Computed values

r2SCAN+rVV10 gives zircon-type ScPO$_{4}$ a bulk modulus of 178 GPa.

DFT-r2SCAN predicts that PaCe$_{3}$Ba$_{3}$KAs$_{8}$ (R-3m, no. 166) has a bulk modulus of 54 GPa.